With r2SCAN, we obtain for an Al substitutional on Sn in ordered Sn₀.₂₅Si₀.₇₅ (#12) (1 in every 8 substituted) (remark: doubtful: it includes the strain energy of another functional's geometry) a substitutional energy of -0.55 eV. Calculations on a Bi substitutional on As (site 2 of 2) in ordered GaSb₀.₅As₀.₅ (#25) (1 in every 6 substituted) with SevenNet-l3i5 (machine-learned potential) yield a substitutional energy of 0.87 eV. With r2SCAN, we obtain for a Nb substitutional on Ta in MoWTa (#107) (1 in every 9 substituted) a substitutional energy of 0.20 eV. Calculations on Se substituting for As (site 4 of 4) in Ga5BAs6 (Pmm2) (1 in 12) with MACE-MPA-0 (machine-learned potential) yield a substitutional energy of -0.15 eV. With PET-OMat-S (machine-learned potential), we obtain for a P substitutional on Se (site 2 of 2) in ordered Sn₀.₂Ge₀.₈Se₀.₄Te₀.₆ (#8) (1 in every 6 substituted) a substitutional energy of 0.84 eV. Calculations on a vanadium substitutional on Ta in WTaS₄ (#187) (1 in every 4 substituted) with PBE+D3(BJ) yield a substitutional energy of 0.48 eV. Calculations on a Cd substitutional on Al in AlCu₃ (#123) (1 in every 8 substituted) with PET-OMat-S (machine-learned potential) yield a substitutional energy of 1.06 eV. Calculations on a Si substitutional on P in ZnSnP₂ (zinc tin phosphide) (#115) (1 in every 16 substituted) with SevenNet-l3i5 (machine-learned potential) yield a substitutional energy of 1.13 eV.